Calculated properties

1. thermal ALD of Pt on Pt(111) with a Pt(CH₃)₂(cod) pulse, a NH₃ pulse and a final H₂ pulse per cycle, doses: 10 Pa for 2 s then 100 Pa for 10 s then 100 Pa for 10 s, with 5 s purges, cod: 1,5-cyclooctadiene: a mean-field microkinetic model on rev-vdW-DF2 (worse than guessing on published processes) (remark: this model missed its lab check; the precursor already loosens a ligand as it lands; the model has no sink for the precursor's carbon, so any that stays limits growth; rests on which adsorbates are assumed to crowd each other; the precursor may go on decomposing, so the real window may end far lower; the film may be impure) minimum temperature of the ALD window, scanned from 50 to 400 °C 400 °C